First-principles data

When Ruddlesden-Popper-type Ca5Hf4O13 (unstressed polar Cmc2₁ phase, ideal Ruddlesden-Popper axes with a ≤ b) is calculated with r²SCAN+rVV10 (remark: not checked against measurements), the average cation–anion–cation bond angle between linked octahedra is 146.5 ° and the largest departure of a unit-cell angle from 90° is 1.7 °. We ran DFT (LDA) on Ruddlesden-Popper-type Ba5Zr4O13 (C2/c symmetry, relaxed to zero stress, a ≤ b along the ideal RP parent axes) (remark: not checked against measurements; its symmetry isn't settled) and found that its average cation–anion–cation bond angle between linked octahedra is 172.2 ° and its largest departure of a unit-cell angle from 90° is 0.2 °. We ran DFT-PBEsol on CaTiO3 in the perovskite structure with 2 Nd and 2 Al substituting for Ca and Ti, respectively, per 8 f.u. (unstressed Pm structure, one quasi-random configuration, a ≤ b ≤ c in pseudocubic notation) (remark: not checked against measurements; the perovskite cell's tilts and polarity may come from its cation order) and found that its average cation–anion–cation bond angle between linked octahedra is 155.9 ° and its largest departure of a unit-cell angle from 90° is 0.7 °.